Calculated properties

gaseous Rh(MeCp)(C2H4)2, name: bis(ethylene)(methylcyclopentadienyl)rhodium
functional: ωB97X-D3(BJ)
stockholder (Hirshfeld) charge on Rh: 0.36 e
net Hirshfeld charge on the C₅H₄Me ligand: -0.08 e
Hirshfeld charge on each ethylene ligand: -0.14 e

gaseous Rh(OAc)2⁻, singlet, anion of: bis(acetato)rhodium
functional: ωB97X-D3(BJ)
stockholder (Hirshfeld) charge on Rh: 0.03 e
Hirshfeld charge on each acetato ligand: -0.51 e

gaseous RhS2⁺, triplet, rearranged, cation of: rhodium disulfide
functional: ωB97X-D3(BJ)
remark: a ground state's spin is unsure
stockholder (Hirshfeld) charge on Rh: 0.62 e
charge on each sulfur atom by Hirshfeld partitioning: 0.19 e
Hirshfeld spin density on Rh: 1.09
integrated spin density on each S atom (Hirshfeld partitioning): 0.46